Computed values

Calculations on a Ga atom (with a share of the trapped electrons; neighbours O at 1.91, 1.93 and 1.94 Å; nearest metal Zn at 2.57 Å; 1.86 Å from the defect) at an O vacancy (charge 0; the missing O was bonded to 1 In, 2 Ga and 1 Zn; nearest metals Zn at 1.7 Å, Ga at 1.8 Å, Ga at 1.9 Å, In at 2.5 Å and Zn at 3.7 Å) in low-density a-InGaZnO$_{4}$ (ρ = 5.24 g/cm³) with r²SCAN (remark: not checked against measurements; a learned potential made the glass; with the core hole its sign may differ) yield an initial-state Ga 1s core-level binding energy shift relative to the Ga average in the defect-free film of 0.14 eV and an initial-state Ga 1s core-level binding energy shift relative to the same atom in the defect-free structure of 0.23 eV.